Computed values

We ran DFT-HSE06 on HfO$_2$ (polar orthorhombic, No. 29) doped with Sc and Ta on 6.25% and 6.25% of the cation sites respectively (fully relaxed, single Hf$_{28}$Sc$_2$Ta$_2$O$_{64}$ SQS) (remark: not checked against measurements) and found that its calculated band gap (counting any defect levels) is 5.5 eV.